Pb3SnSeTe2S (Fmm2) was studied in r²SCAN, where its V/N equals 31 Å3/atom.
VAu₅As (P4/mmm) was studied in HSE12 (remark: not the ground state; doubtful: the cell isn't fully relaxed), where its V/N equals 19 Å3/atom.
Nb₁₀Cr (C2/m) was studied in HSE, where its V/N equals 17 Å3/atom.
Zr₂Ni₄ZnAl (P3̄m1) was studied in r²SCAN, where its V/N equals 14 Å3/atom.